{"formula": "3R-Lu₂CCl₂", "case": "+2% uniaxial strain along [1-100]", "xc": "TASK", "remark": "doubtful", "conduction-band effective mass [m₀]": 0.52}
{"formula": "rhombohedral Rh₃Li₂", "sg": "R3̄m, #166", "case": "on the lattice of Rh3Ni2", "xc": "GGA-PBEsol", "density of states N(E) averaged over approximately EF ± 0.2 eV [states/eV per atom]": 0.765}